{"formula": "beta-NaFeO2-type cadmium germanium nitride", "xc": "r²SCAN", "energy released on O2 uptake [eV per molecule]": 5.25, "gravimetric O2 uptake in the first step [%]": 15.0}
{"formula": "LuHBr2", "sg": "R3m", "xc": "HSE06", "theoretical direct gap Eg^dir [eV]": 4.71}